formula, space group, case, theory, result
RuPdZnPb, P4mm, "neutral Pd-on-Zn antisite, 32-atom cell", DFT-PBEsol, mean outward shift of the defect site's first shell of neighbours 0.018 Å; largest shift of a host atom 0.165 Å
YGe2TaO8, I-4m2, -, DFT-PBE, volume 12.2 Å³ per atom